monoclinic PtV<sub>2</sub>S<sub>4</sub>Se<sub>2</sub> (space group C2/m) by r2SCAN+D3(BJ) -> mean distance from the V site to its 7 nearest neighbours 2.420 Å